{"compound": "(101)-oriented alpha-cristobalite SiO2 with 4.9 Q3 Si-OH surface sites per nm²", "system": "band of the bend of OH bonded to Si (one mode per cell) at the reacting site after the step O-SiMe3* + InMe3 → O-InMe2* + SiMe4 (earlier: SiMe3(NMe2) binds at O-H and loses NMe2 as HNMe2), simulation cell of 1.6 nm²", "method": "r2SCAN+rVV10", "remark": "such values missed their lab check in r2SCAN+rVV10; the product may have lower forms", "vibrational frequency in the harmonic approximation [cm⁻¹]": 1069, "ν̃_harm with H replaced by ²H [cm⁻¹]": 802}